Simulation summary

Within DD-RSH-CAM, Ti on Zr's site in PbZrO3 [Pbam] (remark: this charge state isn't settled) is found to have a shortest Ti–O bond length, q = -4 of 2.05 Å and an off-center displacement of Ti (charge state -4) of 0.17 Å.